DFT results

| crystal | space group | system | method | result |
|---|---|---|---|---|
| S4VW | P-6m2 | substitutional Fe impurity at the W site, on 1 of 4 sublattice sites | PBE+D3(BJ) | substitution energy E_sub 2.55 eV |
| PbSe | I4/mmm | neutral Se vacancy defect, in-plane strain: +1% biaxial, plane: (001), cell size: 32 atoms, μ_Se at the Se-rich limit | PET-OMat-S (machine-learned potential) | formation energy E_f 2.25 eV |